DFT results

crystal	space group	case	functional	remark	result
Sc6Al2O	Fm-3m	-	HSE06	-	calculated E_gap 0.0 eV
GaAl6P7	R3	Cd dopant on an Al site (site 2 of 2), 1 in 12	HSE06	-	calculated largest spacing between adjacent energy levels near the Fermi level 2.145 eV; calculated energy gap between occupied and unoccupied states 0.000 eV
BaTiNiAs2	I-4m2	(100) surface, 12.0 Å film	PBEsol	-	net magnetic moment μ 0.0 μ_B/atom
Mg3Pb12Te2S10Se3	P1	far pair	PBEsol	-	calculated largest spacing between adjacent energy levels near the Fermi level 0.285 eV; calculated energy gap between occupied and unoccupied states 0.285 eV
Rb2SiS3	C2/m	Sr dopant on a Rb site (5-fold site), 1 in 12	r2SCAN+rVV10	-	substitutional energy 0.4 eV
Cd6ZnTe7	R3m	neutral Cd-on-Te antisite (site 7 of 7), 42-atom cell, from the pure elements	SevenNet-0 (machine-learned potential)	-	formation enthalpy 1.5 eV
MgPtAgGa(110) surface	F-43m	11.1 Å film	BLYP	-	calculated E_gap 0.0 eV
NiAgAl3	R3m	-	EAM (force field)	-	single-crystal elastic constant C44 30.87 GPa; isotropic Poisson ratio (VRH) 0.344; polycrystalline longitudinal sound velocity 5.221 km s⁻¹; vt (polycrystal) 2.544 km s⁻¹; θD from elastic constants 339.6 K
Ta4Pt5Zn	P4/mmm	(101) surface, 11.1 Å film	HSE06	-	calculated E_gap 0.0 eV
Zr3FeCu	C2/m	-	optPBE-vdW	doubtful: it includes the strain energy of another functional's geometry	ΔHf -0.1 eV per atom
Mo2VReTe8	Imm2	neutral Te vacancy (site 2 of 4), 24-atom cell	r2SCAN+rVV10	doubtful: the cell, or its vacuum, may be too small for this result	mean outward displacement of first-shell atoms from the defect site 0.483 Å; maximum host-atom displacement Δr_max 1.682 Å
SrLa2	P-3m1	(10-10) surface, 6.6 Å film	PBEsol	-	density of electronic states g(E) within roughly 0.2 eV on either side of the Fermi level 1.738 states/eV per atom
ZrSn2S6	P-31m	As dopant on a S site, 1 in 18	LDA	doubtful: it includes the strain energy of another functional's geometry	substitutional energy 2.0 eV
ordered In0.4Al0.6Sb(100) surface	I-4m2	6.7 Å film	r2SCAN+SOC	doubtful: it includes the strain energy of another functional's geometry	surface energy per unit area 0.6 J/m2
Ti2Sn	Cmcm	Sb substituting for Sn, 1 in 12	HSE03	-	density of electronic states g(E) within roughly 0.4 eV on either side of the Fermi level 0.856 states/eV per atom
Ta5Sn	-	(010) film, about 14 Å thick ({110} on the underlying cubic axes), with W for the outermost Ta	r2SCAN	-	calculated E_gap 0.0 eV
Y5PtAu4(101) surface	P4/mmm	10.4 Å film	HSE06	doubtful: it includes the strain energy of another functional's geometry	surface energy per unit area 1.3 J/m2
KCrS2 (potassium chromium disulfide)	P-3m1	(11-20) slab, 3.6 Å film	mBEEF	-	maximum spin magnetic moment on a single atom 3.095 μB
Fe4Ni5	I4/mmm	-	r2SCAN	-	average volume per atom 11 Å³ per atom
pyrochlore indium germanate	-	P dopant on an In site, 1 in 8	SevenNet-l3i5+D3(BJ) (machine-learned potential)	-	substitutional energy 2.2 eV
Y3MoO6	R-3	-	LDA+U	-	maximum spin magnetic moment on a single atom 2.326 μB
Sc3PdPt2Sn3	P-62m	-	PET-OMAD-S (machine-learned potential)	-	single-crystal elastic constant C44 68.56 GPa; highest zone-center phonon frequency of the computed cell 223.2 1/cm; isotropic Poisson ratio (VRH) 0.309; polycrystalline longitudinal sound velocity 4.451 km s⁻¹; vt (polycrystal) 2.341 km s⁻¹; θD from elastic constants 292.5 K
ScCuSnSe2Te(010) surface	Cmcm	13.4 Å film	r2SCAN	-	surface energy per unit area 0.1 J/m2
TiPdNiGa	F-43m	-	PBEsol	-	density of electronic states g(E) within roughly 0.2 eV on either side of the Fermi level 0.827 states/eV per atom; average band velocity magnitude at EF 2.830 10⁵ m/s; polycrystalline shear modulus in the Voigt-Reuss-Hill approximation 31.19 GPa; Young's modulus (Voigt–Reuss–Hill average) 88.53 GPa; single-crystal elastic constant C11 192.2 GPa; single-crystal elastic constant C12 178.2 GPa